With DFT-r2SCAN, we obtain for TiMo$_3$B$_8$ [Pm] a magnetic moment of 0.00 Bohr magnetons per atom.

With r²SCAN+rVV10, we obtain for Sc$_2$Te$_3$ (scandium(III) telluride) [P2$_1$/m] a magnetic moment of 0.00 Bohr magnetons per atom.

With HSE06+D3, we obtain for Mg$_9$Sb$_4$As$_2$ [C2/m] a volume of 24.0 Å^3/atom.

With r²SCAN+rVV10, we obtain for HfZrSnO6 [P-31c, #163] a volume of 12.3 Å^3/atom.

Calculations on Co20Al3B6 [Fm-3m] with DFT-r2SCAN yield a bulk modulus B$_0$ of 213 GPa.

With DFT-r2SCAN, we obtain for Na$_2$Sr$_9$Ni$_4$O$_{18}$ [P321] a bulk modulus B$_0$ of 108 GPa.

With DFT-r2SCAN, we obtain for Ga$_2$TaO$_5$ [Pna2$_1$] a ΔH$_f$ of -2.43 eV atom⁻¹.

With r²SCAN+rVV10, we obtain for Bi$_2$PoTe$_2$ [R$\bar{3}$m] a mass per unit volume of 8.23 g cm⁻³, an energy above the lowest-energy combination of other phases of 1 meV atom⁻¹ and a cohesion energy of 2.75 eV atom⁻¹.

With the RPA on a second structure type (on r²SCAN's orbitals), we obtain for rock salt lithium bromide [Fm$\bar{3}$m] (type: zinc blende) a random phase approximation (RPA) relative energy of the sphalerite-type structure of 4 meV atom⁻¹ and an absolute value of the energy difference with respect to the sphalerite-type structure in the random-phase approximation of 4 meV atom⁻¹.

Calculations on BiVSiO$_6$ [Pc] with r²SCAN+rVV10 yield a volume of 15.3 Å^3/atom.

With DFT-r2SCAN, we obtain for InB [Immm] a mass per unit volume of 5.99 g cm⁻³, an energy above the lowest-energy combination of other phases of 340 meV atom⁻¹, a cohesion energy of 3.95 eV atom⁻¹ and a N(E$_F$) of 0.25 per eV per atom.

With DFT-r2SCAN, we obtain for PrTh3 [Pm-3m] a volume of 32.9 Å^3/atom.

With DFT-r2SCAN, we obtain for Sc$_2$V$_6$Ru$_{16}$ZnGe$_3$Sb$_4$ [R$\bar{3}$m] a shear modulus μ of 119 GPa and a Young's modulus (Y) of 304 GPa.

With DFT-HSE06, we obtain for Bi2B6O9 [P321] a theoretical band-gap energy of 1.09 eV.

Calculations on Pd$_3$Ge$_2$O$_5$ [C2/m] with DFT-r2SCAN (remark: the magnetic order is undecided) yield a magnetic moment of 0.05 Bohr magnetons per atom.

With r²SCAN+U, we obtain for lammerite (copper(II) arsenate) [P2$_1$/c] a shear modulus μ of 49 GPa and a Young's modulus (Y) of 127 GPa.